Q: What does rev-vdW-DF2 give for the band of the O-H stretch of weakly hydrogen-bonded OH bonded to Si (the lower in wavenumber of 2 such; 2 modes per cell) at the reacting site before the step O-H* + HfI4 → O-HfI3* + HI on (101) surface of α-cristobalite SiO2 with 4.9 Q³ silanols/nm² (1.6 nm² cell) (remark: not checked against measurements)?
A: The out-of-plane IR intensity per cell is 34 km/mol.